According to r2SCAN+rVV10, Ac2CoSi [R3m] (remark: the magnetic order is undecided) has a maximum atomic magnetic moment μ_max of 0.95 Bohr magnetons, a magnetization of 0.06 T, a spin polarization ratio at the Fermi energy (absolute value) of 42 % and an energy by which FM order is favored over the best competing order of 1 meV per magnetic atom. At the r2SCAN+U level, Fe13O20 [I41/a] shows a maximum atomic magnetic moment μ_max of 3.85 Bohr magnetons, a magnetization of 0.45 T, a spin polarization ratio at the Fermi energy (absolute value) of 100 % and an energy by which FM order is favored over the best competing order of -268.1 meV per magnetic atom.